## beta-silicon nitride, Sn(Si), μ_tot(q = -1) = 1 μB, μ_tot(q = -2) = 0 μB
DD-r2SCAN results
remark: one charge is never the lowest (negative U); it has rearranged away from the named sites; such values missed their lab check
vertical photoluminescence energy for electron capture at charge -1: 0.13 eV
vertical optical transition energy for electron ionization at q = -2: 4.29 eV
classical (Franck-Condon) emission energy for radiative hole capture at charge -2: 2.66 eV
E_abs for hole photoemission to the valence band from q = -1 (vertical): 6.82 eV

## alpha-quartz SiO2 (space group P3221), As on Si's site next to a vacancy of O, net spin 1 μB at charge +2 and 0 μB at charge +1, in a metastable form at charge +1
DD-r2SCAN results
remark: it has rearranged away from the named sites; an unsure charge correction; such values missed their lab check
vertical photoluminescence energy for electron capture at charge +2: 6.35 eV
vertical optical transition energy for electron ionization at q = +1: 9.19 eV
classical (Franck-Condon) emission energy for radiative hole capture at charge +1: 1.39 eV
E_abs for hole photoemission to the valence band from q = +2 (vertical): 4.23 eV

## monoclinic hafnium oxide (space group P21/c, No. 14), Mn(Hf), μ_tot(q = -1) = 4 μB, μ_tot(q = -2) = 5 μB
HISS results
remark: the host also self-traps holes; such values missed their lab check
classical (Franck-Condon) emission energy for radiative hole capture at charge -2: 1.67 eV
E_abs for hole photoemission to the valence band from q = -1 (vertical): 4.97 eV

## corundum (alumina), Se(O), μ_tot(q = +4) = 0 μB, μ_tot(q = +3) = 1 μB
HSE06 hybrid DFT results
remark: it has rearranged away from the named sites; one charge is never the lowest (negative U); an unsure charge correction; such energies were too low in their lab check
vertical photoluminescence energy for electron capture at charge +4: 2.85 eV
vertical optical transition energy for electron ionization at q = +3: 6.98 eV
classical (Franck-Condon) emission energy for radiative hole capture at charge +3: 1.14 eV
E_abs for hole photoemission to the valence band from q = +4 (vertical): 5.27 eV